First-principles data

* Hf3Cu4Si2 [P-62m], (10-10) surface, 5.4 Å film: r2SCAN mean nearest-neighbor separation 2.482 Å, film thickness (nucleus to nucleus) 4.218 Å, min. internuclear distance 2.437 Å
* Fe2MnSi [Fm-3m]: HSE06 D(E) averaged from about 0.4 eV below to about 0.4 eV above EF 0.704 states/eV per atom, spin polarisation in the vicinity of the Fermi level -62.72 %, maximum site-projected spin moment 3.411 μB
* TiZr2Se3Te3 [Cm]: rVV10 enthalpy of formation -0.99 eV atom⁻¹
* RuKO3 (10-11) [R-3m], 4.5 Å film: r2SCAN specific surface energy 0.47 J m⁻²
* Sn2AuCo3 (10-10) [P-3m1], 3.7 Å film: HSE06 calculated band gap 0.00 eV
* PtCoFe6 [Pmmm]: r2SCAN D(E) averaged from about 0.4 eV below to about 0.4 eV above EF 0.494 states/eV per atom, spin polarisation in the vicinity of the Fermi level -46.80 %, maximum site-projected spin moment 3.083 μB
* HfMn2Al4 [I4/mmm]: PBEsol magnetic moment 0.59 Bohr magnetons per atom
* LaH2Cl, neutral lanthanum-site vacancy in a sheet, 72-atom cell: HSE06 (remark: doubtful: the cell's symmetry or starting geometry may have kept it from a lower structure) valence band maximum below the vacuum level 5.48 eV